Calculations on NiAl in Pm-3m (under a constant hydrostatic pressure of 8 GPa, in tension along [100], other stresses relaxed, stress and strain counted from the hydrostatic state) with r2SCAN (remark: past the first instability in r2SCAN) yield a spacing of the Ni-Ni neighbours stretched most by the load at 37.5% strain in tension of 3.880 angstrom.